First-principles data

1. Ti2ZnGa3 (Cmmm), (131) surface: RPBE (remark: on (131), C next to Ga and Ti, O to Ti) dissociative adsorption barrier of gas-phase CO (RPBE) 0.23 eV, dissociation barrier of adsorbed CO (RPBE) 1.71 eV, RPBE energy of the CO dissociation transition state relative to the gas-phase molecule and clean surface 0.23 eV
2. (31-1)-oriented Nb2Hf2C3 surface (C2/m): RPBE (remark: on (31−1), with the saddle 1.29 eV below the gas) dissociative adsorption barrier of gas-phase CO (RPBE) 0.00 eV
3. (0001)-oriented Al3Hf3C5 surface (P63/mmc): RPBE (remark: on the Al side of (0001), with the saddle 0.32 eV below the gas) dissociative adsorption barrier of gas-phase CO (RPBE) 0.00 eV